[hybrid DFT (HSE06)] Al₇BN₈ (Cm, monoclinic), Ge dopant on an Al site, alloy with ordered site occupancy, 4b crystallographic site with 4 adjacent nitrogen atoms, 1.88 Å away on average (remark: a lower state may be missing; this method missed its lab check): max. stable charge state q = 1 e
[DFT-LDA] wurtzite Al₀.₇₅Sc₀.₂₅N with 16.7% Y on the cation sublattice, (0001) thin film, -1% epitaxial strain, one Al₂₈Sc₁₂Y₈N₄₈ SQS supercell, lowest unconstrained path found for ferroelectric switching of 48 f.u. (remark: not checked against measurements): ferroelectric switching barrier = 57.2 meV per formula unit
[HSE06 + Boltzmann transport with a constant mean free path] calcium palladium silicide CaPdSi (P2₁/c, monoclinic), DFT-r2SCAN optimised structure, b0 < a0 < c0 (remark: the same calculation in r2SCAN missed its lab check): Hall carrier concentration nH at 295 K (from the magnitude of the mean RH) = 6.07 ×10²² cm⁻³, Hall mobility per nanometre of carrier mean free path (T = 295 K) = 0.357 cm2/V·s
[rev-vdW-DF2] the reaction CH3CCHCCH3* → CH3CCHCCH2* + H* on Al-terminated θ-CuAl2(001) (remark: this method missed its lab check): activation barrier relative to the adsorbed reactant = 1.14 eV